Simulation summary

DFT-PBEsol gives Y2Fe2In [Cmmm] (remark: without LO-TO splitting) a top zone-centre optical mode of 348 cm^-1.

PET-MAD-S 1.6 (machine-learned potential) gives Hf<sub>2</sub>Ti<sub>2</sub>Cu<sub>3</sub> [P3m1] an elastic stiffness constant C<sub>44</sub> of 39.97 GPa, a Poisson's ratio (Voigt–Reuss–Hill average) of 0.310, a polycrystalline P-wave velocity of 4.349 km/s, a transverse elastic wave velocity in the polycrystal of 2.280 km/s and a Debye temperature Θ<sub>D</sub> from the average sound velocity of 302.5 K.

GAM gives Zr<sub>5</sub>Ni<sub>2</sub>Pt [P-4m2] a mean density of states in a window of roughly ±0.2 eV centred on E<sub>F</sub> of 1.006 states/eV per atom.

DFT-r2SCAN predicts that VMoB<sub>3</sub> [C2/m] has a mean density of states in a window of roughly ±0.4 eV centred on E<sub>F</sub> of 0.370 states/eV per atom.

SevenNet-l3i5 (machine-learned potential) gives CaBAsO<sub>5</sub> [P3<sub>1</sub>21] (remark: without LO-TO splitting) a top zone-centre optical mode of 1142 cm^-1.

DFT-HSE06 gives ScTiPbN [P63mc] (remark: doubtful: it includes the strain energy of another functional's geometry) an E − E(P-3m1 order, 0% unlike pairs) of 17.65 meV atom⁻¹.

rMS-RPBEl gives NdPt2Zn3 [P6/mmm] a magnetic moment per atom of 0.58 μ_B/atom.

PBEsol+DMFT predicts that LuPd<sub>3</sub>B [Pm-3m] has a largest long-lived d-shell local moment in the paramagnetic state of 0.019 μB, a largest equal-time local magnetic moment of any d shell of 0.790 μB and a quasiparticle mass renormalisation of 1.018.

rVV10 predicts that α-SnO [P4/nmm] (uniaxial strain ∥ [110]: +2.4%) has a total energy per atom referenced to zero strain of 4.870 meV atom⁻¹ and a uniaxial tensile stress (negative in compression) of 3.459 GPa.

rVV10 predicts that C<sub>18</sub>H<sub>14</sub>O<sub>2</sub>Se<sub>2</sub> [P-1] (pressure: 1 GPa) has a calculated minimum direct band gap of 0.882 eV.

PET-OMat-S (machine-learned potential) gives NbCr3CN3 [P3m1] a ΔE<sub>f</sub> of -0.45 eV/atom.

DFT (LDA) predicts that Al<sub>7</sub>As<sub>3</sub>Sb<sub>4</sub> [R3m] has a calculated E<sub>gap</sub> of 0.42 eV.